DFT results

manganese gallium selenide MnGa<sub>2</sub>Se<sub>4</sub> (I-42m, tetragonal), at 300 K by DFT (r2SCAN) → cubic anharmonic force as a percentage of the harmonic force at classical thermal displacements 19, four-phonon share of heat-carrying phonon scattering in per cent 9, percentage contribution of tunneling to thermal conductivity 1
In2SiF6 (Fmmm) by r²SCAN+rVV10 and r²SCAN → wavenumber ν̃ of the most intense IR line 740 cm-1, absolute infrared intensity of the most intense band 1030 km/mol, sum of IR intensities 3998 km/mol, max. polar LO freq. 822 cm-1